According to r2SCAN, Mg4SnSb (P4/mmm) has a computed band gap Eg of 0.0 eV.
At the r2SCAN level, Al3InAsSb3 (Pm) shows a computed band gap Eg of 0.5 eV.
According to HSE06, the Na2FrAsS4(100) surface (I-42m) (10.8 Å film) has a computed band gap Eg of 3.3 eV.
Experimentally, bulk GaAs0.5Sb0.5 (alloy, F-43m) has a band gap of 0.81 eV. At the r2SCAN level, the Ga2AsSb(110) surface (I-42d) (4.2 Å film) shows a computed band gap Eg of 1.5 eV.
According to HSE06, the Zn2Cd3S3Te2(100) surface (I-4m2) (8.4 Å film) has a computed band gap Eg of 1.9 eV.
According to HISS, Ga6CuPd5 (Cmmm) has a computed band gap Eg of 0.0 eV.
In the lab, bulk MnB (Pnma) shows a band gap of 0 eV (a metal, no gap). According to HSE06, the MnB(001) surface (Cmcm) (4.4 Å film) has a computed band gap Eg of 0.0 eV.
At the PBEsol level, the (010) surface of PtAuAg2 (C2/m) (5.6 Å film) shows a computed band gap Eg of 0.0 eV.
At the HSE06 level, VNaF4 (P2_1/c) shows a computed band gap Eg of 3.1 eV.
According to HSE06, the Ga2In3Te5(110) surface (I4/mmm) (9.1 Å film) has a computed band gap Eg of 0.0 eV.
According to PBEsol+DMFT, Co2Sc2Mg3 (P2/m) has a computed band gap Eg of 0.0 eV.
At the r2SCAN+rVV10 level, the AgPdV2S4(11-20) surface (P-3m1) (4.7 Å film) shows a computed band gap Eg of 0.0 eV.
At the HSE06 level, the Cu2Ti3(110) surface (I4/mmm) (8.7 Å film) shows a computed band gap Eg of 0.0 eV.
According to GW (G₀W₀@PBEsol), the AlGa3Sc2N6(100) surface (C2/m) (4.5 Å film) has a computed band gap Eg of 1.3 eV.
At the optB88-vdW level, the InHBr(110) surface (C2/m) (12.7 Å film) (remark: doubtful: the cells may differ in a second way, such as a distortion that only some of them made, so their differences needn't come from the stated change) shows a computed band gap Eg of 2.4 eV.
At the HISS level, the (100) surface of TlNbOF4 (C2) (4.6 Å film) shows a computed band gap Eg of 6.2 eV.
At the HSE06 level, La3Pt3InSn2 (Amm2) shows a computed band gap Eg of 0.0 eV.
At the r2SCAN+D3(BJ)-ATM level, the AlWNbTi(110) surface (P4mm) (4.6 Å film) shows a computed band gap Eg of 0.0 eV.
At the r2SCAN0 level, BaCuAuP4 (Fdd2) shows a computed band gap Eg of 1.6 eV.
At the HSE06 level, the NiTaSi(100) surface (Pnma) (6.2 Å film) shows a computed band gap Eg of 0.0 eV.
In the lab, bulk CoTi (Pm-3m) shows a band gap of 0 eV (a metal, no gap). At the HISS level, the CoTi(100) surface (Pnma) (10.4 Å film) shows a computed band gap Eg of 0.0 eV.
According to SCAN, Na4H8InBO8Cl2 (P-4m2) has a computed band gap Eg of 4.2 eV.
At the r2SCAN level, the Ti2GeO6(001) surface (P4_2/mnm) (13.2 Å film) shows a computed band gap Eg of 1.8 eV.
At the HISS level, the (100) surface of Ti3Au4Al (I4/mmm) (6.6 Å film) shows a computed band gap Eg of 0.0 eV.
According to r2SCAN, the Zn2Hg2CdTe5(100) surface (I-4m2) (4.5 Å film) has a computed band gap Eg of 1.8 eV.
According to HSE06, the InSbSnS(11-20) surface (R3m) (9.5 Å film) has a computed band gap Eg of 1.2 eV.
According to HSE06, Ba2Fe3CuGa10 (Cm) has a computed band gap Eg of 0.0 eV.
At the HSE12 level, Cu2MgSiS2TeSe (Cm) shows a computed band gap Eg of 2.3 eV.
At the HSE06 level, the (11-20) surface of LiUO3 (R3c) (10.8 Å film) shows a computed band gap Eg of 3.0 eV.
At the HISS+SOC level, the Au3Sb2(010) surface (Pbam) (4.2 Å film) shows a computed band gap Eg of 0.0 eV.
According to HSE03, Mo2VTaO11 (R3m) has a computed band gap Eg of 2.3 eV.
According to PBEsol, the Cd3BeTe4(100) surface (I-42m) (12.5 Å film) has a computed band gap Eg of 0.8 eV.